Calculated properties

Crystal & Space group & Functional & ΔH$_{f}$ [eV atom⁻¹] \\
\hline
La$_{2}$NiO$_{5}$ & P2$_{1}$/m & r²SCAN+U & -2.52 \\
Ag$_{3}$ScO$_{3}$ & P$\bar{1}$ & r2SCAN & -1.47 \\
MgBeTe2 & P63mc & r²SCAN+rVV10 & -0.60 \\
LaMnF$_{6}$ & Pnma & r²SCAN+U & -3.60 \\
Ni$_{2}$Sc$_{2}$O$_{5}$ & P$\bar{1}$ & r²SCAN+U & -2.69 \\
Bi$_{3}$S$_{5}$ & P1 & r²SCAN+rVV10 & -0.41 \\
CoGaSb2 & #6 & r²SCAN+rVV10 & -0.03 \\
Ni$_{2}$Pd$_{3}$ & P$\bar{3}$m1 & r2SCAN & 0.01 \\
Hf$_{4}$PtSi$_{5}$ & C2/m & r2SCAN & -0.82 \\
Sc$_{2}$Ir$_{2}$B & C2/c & r2SCAN & -0.81 \\
MgAl$_{3}$O & P4/nmm & r2SCAN & -1.08 \\
Tc$_{4}$As$_{3}$ & Pnma & r2SCAN & -0.02 \\